DFT (PBEsol) gives tetragonal CsRbH2 (space group P4/mmm) (-1.2% biaxial strain parallel to (110)) a static dielectric constant of 12.6.